Computed values

| crystal | space group | case | method | volume [Å³/atom] |
|---|---|---|---|---|
| Mn2Ga3 | #164 | spins antiparallel between neighbouring (11-20) planes | DFT-PBEsol | 14.6 |
| C14H24Ge2 | #12 | - | r²SCAN+D3(BJ)-ATM+SOC | 9.8 |
| Ni5MgAs | #123 | - | SevenNet-0 (machine-learned potential) | 12.6 |
| In3Ga2AsSb4 | #44 | - | DFT-r2SCAN | 31.3 |